Computed values

crystal & case & method & remark & result \\
\hline
hydroxylated (101) face of α-cristobalite SiO$_2$ with 4.9 OH nm⁻² present as single silanols & band of the antisymmetric N-C stretch of CH3 bonded to N (the highest in wavenumber of 3 such; one mode per cell) at the reacting site after the step Hf-O-H* + SiH(NMe2)3 → Hf-O-SiH(NMe2)2* + HNMe2 (earlier: HfCl4 binds at O-H and loses Cl as HCl, then H2O replaces the grafted group's Cl with OH, releasing HCl (three times)), 1.6 nm² cell & rev-vdW-DF2 & the product may have lower forms & mean length of the stretching bonds 1.455 Å \\
Si(111) with each topmost Si atom capped by a single OH group & band of the O-H stretch of OH bonded to Hf and Si (2 modes per cell) at the reacting site after the step O-H* + HfCl4 → O-HfCl3* + HCl, 1.2 nm² cell & PBEsol & an idealized termination; the product may have lower forms & mean length of the stretching bonds 0.981 Å \\
surface-hydroxylated α-Al$_2$O$_3$(1$\bar{1}$02) with both non-bridging (4.1 nm⁻²) and bridging (4.1 nm⁻²) OH & band of the O-H stretch of OH bonded to Al (4 modes per cell) at the reacting site before the step O-H* + HfCl4 → O-HfCl3* + HCl, 1.2 nm² cell & rev-vdW-DF2 & - & mean length of the stretching bonds 0.969 Å \\
hydroxylated (001)-oriented monoclinic HfO$_2$ surface with 7.6 × 10¹⁴ bridging OH/cm² & band of the O-H stretch of hydrogen-bonded OH bonded to two Hf (the higher in wavenumber of 2 such; one mode per cell) at the reacting site after the step O-H* + (O)2HfCl2* → (O)3HfCl* + HCl (earlier: HfCl4 binds at O-H and loses Cl as HCl, then the grafted group loses Cl as HCl to another O-H; one surface proton had also moved), 1.1 nm² cell & rev-vdW-DF2 & the product may have lower forms & mean length of the stretching bonds 0.992 Å \\
Si$_{0.5}$Ge$_{0.5}$(100)-(2×1):H (one H bonded to each dimer atom) & band of the C-C stretch of CH3 bonded to C (mixed with the rock of CH3 bonded to C; the higher in wavenumber of 2 such; 3 modes per cell) at the reacting site after the step Si-H* + Hf(NEtMe)4 → Si-Hf(NEtMe)3* + HNEtMe, 1.2 nm² cell & r2SCAN+rVV10 & one random arrangement of the alloy; the product may have lower forms & mean length of the stretching bonds 1.524 Å; Cartesian force constant between the bond's two atoms (along the bond) 17.5 eV/Å²; share of the named motion in the band 33 % \\
clean Ir(111) & band of the antisymmetric Pt-C stretch of CH3 bonded to Pt (one mode per cell) at the reacting site after the step Pt(MeCp)Me3 → Pt(MeCp)Me2* + Me*, 1.0 nm² cell & r2SCAN+rVV10 & other bonds also changed, which the equation doesn't show; the product may have lower forms & mean length of the stretching bonds 2.087 Å; Cartesian force constant between the bond's two atoms (along the bond) 8.3 eV/Å² \\
clean Ru(0001) & band of the C-C stretch of CH3 bonded to C (mixed with the rock of CH3 bonded to C; symmetric N-C stretch of CH bonded to two C and N; the 2nd highest in wavenumber of 4 such; one mode per cell) at the reacting site after the step SiH3(NiPr2) → SiH3* + NiPr2*, 1.0 nm² cell & r2SCAN+rVV10 & the product may have lower forms & mean length of the stretching bonds 1.528 Å; Cartesian force constant between the bond's two atoms (along the bond) 16.3 eV/Å²; share of the named motion in the band 37 % \\
clean Mo(110) & band of the symmetric C-H stretch of CH3 bonded to Al (one mode per cell) at the reacting site after the step AlMe2(OiPr) → AlMe(OiPr)* + Me*, 1.1 nm² cell & r2SCAN+rVV10 & the product may have lower forms & mean length of the stretching bonds 1.095 Å; Cartesian force constant between the bond's two atoms (along the bond) 29.9 eV/Å² \\
β-Si$_3$N$_4$(0001) surface terminated with 6.0 NH$_2$ and 6.0 NH per nm² & band of the antisymmetric N-H stretch of weakly hydrogen-bonded NH2 bonded to Hf and Si (one mode per cell) at the reacting site before the step N-H* + N-HfCl3* → (N)2HfCl2* + HCl (earlier: HfCl4 binds at N-H and loses Cl as HCl), 1.5 nm² cell & r2SCAN+rVV10 & - & mean length of the stretching bonds 1.013 Å; Cartesian force constant between the bond's two atoms (along the bond) 41.1 eV/Å²; hydrogen-bond length from H to Cl or N 2.49 Å \\